{"compound": "TiAl", "space_group": "P-6m2", "method": "PET-OMat-S (machine-learned potential)", "remark": "without LO-TO splitting", "top optical phonon [cm⁻¹]": 350}
{"compound": "Co2P", "space_group": "Fm-3m, no. 225", "system": "at the lattice parameters of Ir2P", "method": "DFT (PBEsol)", "remark": "without LO-TO splitting", "top optical phonon [cm⁻¹]": 246}